Computed values

A neutral H vacancy (V$_{H}$) (site 3 of 4) in H$_{8}$CdCuO$_{4}$Cl$_{4}$ (P$\bar{1}$) (supercell of 36 atoms) was studied in PBEsol, where its cell spin magnetic moment equals 1 Bohr magnetons and its largest atomic spin magnetic moment equals 0.569 Bohr magnetons. Within rVV10, the neutral H interstitial (H$_{i}$) in AlBr$_{4}$ (P$\bar{1}$) (supercell of 30 atoms) is found to have a cell spin magnetic moment of 1 Bohr magnetons and a largest atomic spin magnetic moment of 0.773 Bohr magnetons. Fe substituting for Cu in delafossite CuAlO2 (R-3m) (14.3% Fe) was studied in PBEsol, where its cell spin magnetic moment equals 3 Bohr magnetons and its largest atomic spin magnetic moment equals 2.657 Bohr magnetons. Within EV93, a P-for-Zn substitution (P$_{Zn}$) in wurtzite ZnTe (P6$_{3}$mc) (sublattice concentration 1/18) is found to have a cell spin magnetic moment of 0.993 Bohr magnetons and a largest atomic spin magnetic moment of 0.284 Bohr magnetons. Within r2SCAN, a neutral F vacancy (3-fold site) in Ba2CuF6 (Cmce) (36-atom cell) is found to have a cell spin magnetic moment of 3 Bohr magnetons and a largest atomic spin magnetic moment of 0.695 Bohr magnetons. A neutral K-on-Sn antisite defect (K$_{Sn}$) (6-fold site) in ordered K$_{0.5}$Na$_{0.5}$SnCl$_{3}$ (R3) (supercell of 30 atoms) was studied in r2SCAN (remark: doubtful: the moment doesn't fit the electron count, so bands are partly filled on this k-mesh), where its cell spin magnetic moment equals 0.778 Bohr magnetons and its largest atomic spin magnetic moment equals 0.226 Bohr magnetons. Within PBEsol, an Ag-for-Mg substitution (Ag$_{Mg}$) in MgAuF$_{5}$ (P$\bar{1}$) (sublattice concentration 1/4) is found to have a cell spin magnetic moment of 1 Bohr magnetons and a largest atomic spin magnetic moment of 0.533 Bohr magnetons. Within LDA, a neutral Ga vacancy (next to 4 P) in In4Ga2P5As (Pm) (24-atom cell) (remark: doubtful: the moment doesn't fit the electron count, so bands are partly filled on this k-mesh) is found to have a cell spin magnetic moment of 0.754 Bohr magnetons and a largest atomic spin magnetic moment of 0.144 Bohr magnetons.